Computed values

Within r²SCAN+rVV10, Zr(NMe2)4 adsorbed on α-quartz SiO2(0001) with 9.7 geminal silanols per nm² (coverage 0.70 per nm², intact) (remark: at best metastable, as a reacted form is lower in r2SCAN+rVV10) is found to have a d_min(Zr_ads···O_surf), nonbonded of 3.41 Å.